[a mean-field microkinetic model on rev-vdW-DF2 (worse than guessing on published processes)] thermal ALD of Mo on Mo(110) from MoCp2Cl2, then N2O, doses: 10 Pa for 2 s then 100 Pa for 10 s, with 5 s purges (remark: this model missed its lab check; the precursor already loosens a ligand as it lands; the model has no sink for the precursor's carbon, so any that stays limits growth; saturation is unsure, as dense layers rebuild the surface; no growth of Mo, with solid MoO2 favoured; that may be false, as this functional puts deposition too far uphill): net growth per cycle (GPC) of Mo at 300 °C = 0.00 atoms/nm², net growth per cycle (GPC) of Mo at 400 °C = 0.00 atoms/nm²
[a mean-field microkinetic model on RPBE//rev-vdW-DF2 (worse than guessing on published processes)] MoO2Br2-then-SiH3N(CH3)2 thermal ALD of MoSi2 on Mo/Si-terminated tetragonal MoSi2 (110), doses: 10 Pa for 2 s then 100 Pa for 10 s, with 5 s purges (remark: this model missed its lab check; some by-products' volatility is assumed; no growth of MoSi2, with solid SiO2 favoured; that may be false, as this functional puts deposition too far uphill): net growth per cycle (GPC) of Mo at 100 °C = 0.00 atoms/nm², net growth per cycle (GPC) of Si at 100 °C = 0.00 atoms/nm², net growth per cycle (GPC) of Mo at 300 °C = 0.00 atoms/nm², net growth per cycle (GPC) of Si at 300 °C = 0.00 atoms/nm², net growth per cycle (GPC) of Mo at 400 °C = 0.021 atoms/nm², net growth per cycle (GPC) of Si at 400 °C = 0.042 atoms/nm²
[a mean-field microkinetic model on RPBE//rev-vdW-DF2 (worse than guessing on published processes)] thermal atomic layer deposition of Mo5Si3 from MoO2Br2 followed by SiH2Cl2 on the Si-terminated Mo5Si3(110) surface, doses: 10 Pa for 2 s then 100 Pa for 10 s, with 5 s purges (remark: this model missed its lab check; some by-products' volatility is assumed; saturation is unsure, as dense layers rebuild the surface; no growth of Mo5Si3, with solid SiO2 favoured; that may be false, as this functional puts deposition too far uphill; not yet steady): net growth per cycle (GPC) of Mo at 300 °C = 0.00 atoms/nm², net growth per cycle (GPC) of Si at 300 °C = 0.054 atoms/nm²